DFT results

With r²SCAN, we obtain for CaMg14Hf in P-6m2 a density of electronic states g(E) within roughly 0.4 eV on either side of the Fermi level of 0.519 states/eV per atom.

Calculations on WTiO4 in P2_1 with GGA-PBEsol yield a density of electronic states g(E) within roughly 0.4 eV on either side of the Fermi level of 0.386 states/eV per atom, a polycrystalline shear modulus in the Voigt-Reuss-Hill approximation of 109.2 GPa, a VRH Young's modulus of 286.3 GPa, a Poisson's ratio from the Hill-averaged bulk and shear moduli of 0.311, a longitudinal wave speed cL in a polycrystal of 6.906 km/s and an aggregate shear-wave velocity VS of 3.619 km/s.

With r2SCAN+SOC, we obtain for Ag2Cu in P-3m1 a density of electronic states g(E) within roughly 0.4 eV on either side of the Fermi level of 0.272 states/eV per atom.

With GGA-PBEsol, we obtain for a substitutional Ga impurity at the Si site (site 2 of 5) in Si4C in Imm2 (1-in-40 replacement) (remark: doubtful: it relaxed to a cell whose proportions differ from the given one's by over 8%) a density of electronic states g(E) within roughly 0.4 eV on either side of the Fermi level of 0.122 states/eV per atom.

Calculations on a neutral S vacancy (site 1 of 2) in La6As2SeS3 in C2/m (36-atom cell) with MS-PBEl yield a density of electronic states g(E) within roughly 0.4 eV on either side of the Fermi level of 0.483 states/eV per atom.

Calculations on Co2Pd2Ni5 in C2/m with r²SCAN yield a density of electronic states g(E) within roughly 0.4 eV on either side of the Fermi level of 0.976 states/eV per atom, a spin polarization near EF of -73.57 %, a polycrystalline shear modulus in the Voigt-Reuss-Hill approximation of 82.21 GPa, a VRH Young's modulus of 217.8 GPa, a maximum site-projected spin moment of 2.088 Bohr magnetons and a Poisson's ratio from the Hill-averaged bulk and shear moduli of 0.325.

With HSE06, we obtain for the neutral H interstitial in Hf4C3Sb in P6_3/mmc (48-atom simulation cell) (remark: doubtful) a density of electronic states g(E) within roughly 0.4 eV on either side of the Fermi level of 0.280 states/eV per atom.

With GGA-PBEsol, we obtain for the neutral Mo vacancy in NbW3MoC5 in P3m1 (40-atom simulation cell) a density of electronic states g(E) within roughly 0.4 eV on either side of the Fermi level of 0.311 states/eV per atom.

With r²SCAN, we obtain for the neutral O interstitial in SrNiCuSi in P-6m2 (32-atom simulation cell) a density of electronic states g(E) within roughly 0.4 eV on either side of the Fermi level of 0.421 states/eV per atom.

With OFR2, we obtain for the neutral Al vacancy (site 6 of 6) in RuNiCu4Al6 in P4mm (48-atom simulation cell) a density of electronic states g(E) within roughly 0.4 eV on either side of the Fermi level of 0.302 states/eV per atom.

With GGA-PBEsol, we obtain for Cu2Sn in P4/nmm (remark: doubtful) a density of electronic states g(E) within roughly 0.4 eV on either side of the Fermi level of 0.315 states/eV per atom.

Calculations on a substitutional Co impurity at the Ru site in MgRu2B2 in P4/mbm (1-in-12 replacement) with r²SCAN yield a density of electronic states g(E) within roughly 0.4 eV on either side of the Fermi level of 0.349 states/eV per atom.

With r²SCAN, we obtain for a neutral Ni-on-In antisite in PdNiAuIn in Pmmm (32-atom cell) a density of electronic states g(E) within roughly 0.4 eV on either side of the Fermi level of 0.602 states/eV per atom, a spin polarization near EF of -23.04 %, a total spin magnetic moment of the cell of 1.768 Bohr magnetons and a maximum site-projected spin moment of 1.024 Bohr magnetons.

Calculations on a substitutional Se impurity at the Te site (next to 4 Ba and 2 La) in BaLaTe2 in P4/mmm (1-in-16 replacement) with MS-PBEl yield a density of electronic states g(E) within roughly 0.4 eV on either side of the Fermi level of 0.494 states/eV per atom.

With HSEsol, we obtain for LaPtAs in P63/mmc a density of electronic states g(E) within roughly 0.4 eV on either side of the Fermi level of 0.233 states/eV per atom.

Calculations on a substitutional O impurity at the F site in NaRhF6 in Fm-3m (16.7% O doping) with r²SCAN (remark: doubtful: the average over energy may be far from the value at the Fermi level itself, and can even change the other way) yield a density of electronic states g(E) within roughly 0.4 eV on either side of the Fermi level of 0.106 states/eV per atom.

Calculations on the neutral Cu vacancy in Heusler Ni2CuSb (32-atom simulation cell) with r2SCAN+rVV10 yield a density of electronic states g(E) within roughly 0.4 eV on either side of the Fermi level of 0.508 states/eV per atom.

Calculations on 2H-TaS2 in P63/mmc with revTPSS yield a density of electronic states g(E) within roughly 0.4 eV on either side of the Fermi level of 0.625 states/eV per atom.

Calculations on Sr2Ir4InSb3 in C222 with optB88-vdW yield a density of electronic states g(E) within roughly 0.4 eV on either side of the Fermi level of 0.575 states/eV per atom.

With r²SCAN, we obtain for Al substituting for In in Ca2IrInN in P4/mmm (1 in 6) a density of electronic states g(E) within roughly 0.4 eV on either side of the Fermi level of 0.429 states/eV per atom.

With r²SCAN, we obtain for the neutral N interstitial in CaPdIn in P31m (27-atom simulation cell) a density of electronic states g(E) within roughly 0.4 eV on either side of the Fermi level of 0.426 states/eV per atom.

Calculations on a substitutional Au impurity at the Rh site in IrRh3 in Pm-3m (1-in-24 replacement) with HISS yield a density of electronic states g(E) within roughly 0.4 eV on either side of the Fermi level of 0.748 states/eV per atom.

With HISS, we obtain for S substituting for O in Cu3BiO4 in Pm-3n (1 in 16) a density of electronic states g(E) within roughly 0.4 eV on either side of the Fermi level of 0.304 states/eV per atom.

With MS-PBEl, we obtain for In7Sn2 in P-31m a density of electronic states g(E) within roughly 0.4 eV on either side of the Fermi level of 0.487 states/eV per atom.

Calculations on a substitutional Bi impurity at the Ba site (10-fold site) in BaIrO3 in C2/c (1-in-6 replacement) with r²SCAN yield a density of electronic states g(E) within roughly 0.4 eV on either side of the Fermi level of 0.520 states/eV per atom.

With r²SCAN, we obtain for the neutral Pt vacancy (site 1 of 4) in Fe2Pt9Ag in P4/mmm (48-atom simulation cell) a density of electronic states g(E) within roughly 0.4 eV on either side of the Fermi level of 0.717 states/eV per atom, a spin polarization near EF of -9.38 %, a total spin magnetic moment of the cell of 37.81 Bohr magnetons and a maximum site-projected spin moment of 3.567 Bohr magnetons.

Calculations on a substitutional Li impurity at the Ag site in MgTiAuAg in F-43m (1-in-8 replacement) with HSE12 yield a density of electronic states g(E) within roughly 0.4 eV on either side of the Fermi level of 0.405 states/eV per atom.

Calculations on RuNi4 in I4/m with r2SCAN+rVV10 yield a density of electronic states g(E) within roughly 0.4 eV on either side of the Fermi level of 1.473 states/eV per atom.

With MS-PBEl, we obtain for ScAg3Zn2 in P63/mmc a density of electronic states g(E) within roughly 0.4 eV on either side of the Fermi level of 0.471 states/eV per atom.

With optPBE-vdW, we obtain for a substitutional vanadium impurity at the Ta site in TaWSSe3 in P-6m2 (1-in-6 replacement) a density of electronic states g(E) within roughly 0.4 eV on either side of the Fermi level of 0.381 states/eV per atom, a spin polarization near EF of -4.31 %, a total spin magnetic moment of the cell of 2.212 Bohr magnetons and a maximum site-projected spin moment of 1.238 Bohr magnetons.

With OFR2, we obtain for a neutral Mo antisite on the Ti site (site 1 of 2) in Ti4NbMo3C4 in R3m (24-atom simulation cell) a density of electronic states g(E) within roughly 0.4 eV on either side of the Fermi level of 0.787 states/eV per atom.

With MS-B86bl, we obtain for the neutral vanadium vacancy in HfV2P in Cmcm (24-atom simulation cell) a density of electronic states g(E) within roughly 0.4 eV on either side of the Fermi level of 0.707 states/eV per atom.